crystal; symmetry; system; theory; ionisation energy [eV]
orthorhombic LiSi2N3(110) surface; Cmc2_1, orthorhombic; thickness t = 9.1 Å; PBE+D3; 5.5
hexagonal La2O3; P-3m1; (0001) surface, 18.1 Å film; GGA-PBEsol; 5.5